## oxygen atom occupying an interstitial hole at the (112̄1) twin grain boundary in WC-type TaN, lowest-energy site, one solute atom per 0.66 nm²
r2SCAN results
closest O-Ta separation at the solute atom: 1.89 Å
closest O-N separation at the solute atom: 2.25 Å
atoms-in-molecules (AIM) charge of the O solute atom: -1.22 e
O solute Voronoi volume: 9.8 Å³